Simulation summary

We ran PBEsol on r2SCAN geometries on Au interstitial in a-Ti<sub>37</sub>Al<sub>27</sub>C<sub>36</sub> (inserted into the largest voids, then relaxed, average over sites) (remark: the same calculation in r2SCAN missed its lab check; a learned potential made the glass; single hops understate the barrier to diffusion) and found that its migration barrier of the lowest-energy single hop, relative to its starting site is 0.89 eV and its transition-state solution energy for the easiest hop, relative to bulk gold is 0.31 eV.

We ran PBEsol on r2SCAN geometries on Rh interstitial in a-TiN (inserted into the largest voids, then relaxed, average over sites) (remark: the same calculation in r2SCAN missed its lab check; a learned potential made the glass; single hops understate the barrier to diffusion) and found that its migration barrier of the lowest-energy single hop, relative to its starting site is 1.73 eV and its transition-state solution energy for the easiest hop, relative to bulk rhodium is 2.10 eV.

When Ti interstitial in a-WSi<sub>2</sub> (inserted into the largest voids, then relaxed, average over sites) is calculated with RPBE on r2SCAN geometries (remark: the same calculation in r2SCAN missed its lab check; a learned potential made the glass; single hops understate the barrier to diffusion), the migration barrier of the lowest-energy single hop, relative to its starting site is 1.26 eV and the transition-state solution energy for the easiest hop, relative to bulk titanium is 0.11 eV.

When Si interstitial in a-Ti<sub>47</sub>N<sub>33</sub>O<sub>20</sub> (inserted into the largest voids, then relaxed, average over sites) is calculated with r2SCAN (remark: this method missed its lab check; a learned potential made the glass; single hops understate the barrier to diffusion), the migration barrier of the lowest-energy single hop, relative to its starting site is 1.25 eV and the transition-state solution energy for the easiest hop, relative to bulk silicon is 2.40 eV.

When Cu interstitial in a-Ta<sub>2</sub>N (inserted into the largest voids, then relaxed, average over sites) is calculated with r2SCAN (remark: this method missed its lab check; a learned potential made the glass; the glass settled further at some sites; single hops understate the barrier to diffusion), the migration barrier of the lowest-energy single hop, relative to its starting site is 1.67 eV and the transition-state solution energy for the easiest hop, relative to bulk copper is 1.67 eV.

When Ge interstitial in a-W<sub>2</sub>N (inserted into the largest voids, then relaxed, average over sites) is calculated with RPBE on r2SCAN geometries (remark: the same calculation in r2SCAN missed its lab check; a learned potential made the glass; the glass settled further at some sites; single hops understate the barrier to diffusion), the migration barrier of the lowest-energy single hop, relative to its starting site is 1.64 eV and the transition-state solution energy for the easiest hop, relative to bulk germanium is 2.43 eV.

We ran RPBE on r2SCAN geometries on Mo interstitial in a-Ta<sub>4</sub>N (inserted into the largest voids, then relaxed, average over sites) (remark: the same calculation in r2SCAN missed its lab check; a learned potential made the glass; other atoms move most in some hops; single hops understate the barrier to diffusion) and found that its migration barrier of the lowest-energy single hop, relative to its starting site is 1.94 eV and its transition-state solution energy for the easiest hop, relative to bulk molybdenum is 2.35 eV.

We ran PBEsol on r2SCAN geometries on Ga interstitial in a-TaN (inserted into the largest voids, then relaxed, average over sites) (remark: the same calculation in r2SCAN missed its lab check; a learned potential made the glass; the glass settled further at some sites; single hops understate the barrier to diffusion) and found that its migration barrier of the lowest-energy single hop, relative to its starting site is 1.70 eV and its transition-state solution energy for the easiest hop, relative to bulk gallium is 2.67 eV.

When Ag interstitial in a-TaB<sub>2</sub> (inserted into the largest voids, then relaxed, average over sites) is calculated with PBEsol on r2SCAN geometries (remark: the same calculation in r2SCAN missed its lab check; a learned potential made the glass; other atoms move most in some hops; single hops understate the barrier to diffusion), the migration barrier of the lowest-energy single hop, relative to its starting site is 2.22 eV and the transition-state solution energy for the easiest hop, relative to bulk silver is 4.72 eV.

We ran PBEsol on r2SCAN geometries on Na interstitial in a-Ti<sub>42</sub>Si<sub>8</sub>N<sub>50</sub> (inserted into the largest voids, then relaxed, average over sites) (remark: the same calculation in r2SCAN missed its lab check; a learned potential made the glass; other atoms move most in some hops; single hops understate the barrier to diffusion) and found that its migration barrier of the lowest-energy single hop, relative to its starting site is 1.71 eV and its transition-state solution energy for the easiest hop, relative to bulk sodium is 1.30 eV.

When Rh interstitial in a-Ni<sub>55</sub>W<sub>45</sub> (inserted into the largest voids, then relaxed, average over sites) is calculated with RPBE on r2SCAN geometries (remark: the same calculation in r2SCAN missed its lab check; a learned potential made the glass; other atoms move most in some hops; some hops don't start from their lowest state; single hops understate the barrier to diffusion), the migration barrier of the lowest-energy single hop, relative to its starting site is 1.94 eV.

We ran PBEsol on r2SCAN geometries on an extra Ag atom in amorphous NbN (relaxed from the largest voids, mean over sites) (remark: the same calculation in r2SCAN missed its lab check; a learned potential made the glass; the glass settled further at some sites; other atoms move most in some hops; some hops don't start from their lowest state; single hops understate the barrier to diffusion) and found that its migration barrier of the lowest-energy single hop, relative to its starting site is 2.12 eV and its transition-state solution energy for the easiest hop, relative to bulk silver is 3.32 eV.

When W interstitial in a-TiSi (inserted into the largest voids, then relaxed, average over sites) is calculated with RPBE on r2SCAN geometries (remark: the same calculation in r2SCAN missed its lab check; a learned potential made the glass; single hops understate the barrier to diffusion), the migration barrier of the lowest-energy single hop, relative to its starting site is 1.57 eV and the transition-state solution energy for the easiest hop, relative to bulk tungsten is 1.97 eV.

When Al interstitial in a-Zr<sub>61</sub>Ni<sub>39</sub> (inserted into the largest voids, then relaxed, average over sites) is calculated with r2SCAN (remark: this method missed its lab check; a learned potential made the glass; other atoms move most in some hops; single hops understate the barrier to diffusion), the migration barrier of the lowest-energy single hop, relative to its starting site is 0.88 eV.